Simulation summary

| compound | space group | system | theory | remark | result |
|---|---|---|---|---|---|
| the reaction CF2O* → CFO* + F* on Ir(100) | - | - | harmonic transition-state theory on RPBE//rev-vdW-DF2 | - | log10 k_b (s⁻¹ per site, unit coverages) at 300 °C 3.8; log10 of the reactive uptake coefficient per gas-surface collision at T = 300 °C -6.9 |
| clean silicon (111) surface with a 2×2 array of adatoms | - | reaction PH2C(CH3)3(g) → PHC(CH3)3* + H* (dissociative adsorption; PHC(CH3)3 goes to the Si rest atom and H to the Si adatom) at an adatom and the nearest rest atom (bare Si and bare Si), surface cell area 1.54 nm² | r2SCAN+rVV10 | this method missed its lab check on barriers; the path was followed in a higher electronic state | energy of the transition state above the separated reactants -0.89 eV; activation energy for the back reaction 1.20 eV |
| Zn(Me-amd)(C2H5)(ads) → Zn(Me-amd)(ads) + C2H5(ads) on Ni(111) | - | Me-amd: N,N'-dimethylacetamidinate | r2SCAN+rVV10//rev-vdW-DF2 | the same calculation in rev-vdW-DF2 missed its lab check; only an estimate, as no saddle converged | energy barrier for the surface reaction from the adsorbed initial state 0.63 eV; apparent activation barrier, referenced to the gas-phase reactant -2.26 eV |
| ScAl | Pm-3m | vacancy-mediated magnesium diffusion, on the Al sublattice, in a pair with one Al vacancy | PBEsol on r2SCAN geometries | the same calculation in r2SCAN missed its lab check; the whole cell distorts, so it may depend on the cell's size; an upper bound | Q at fixed vacancy concentration 2.73 eV |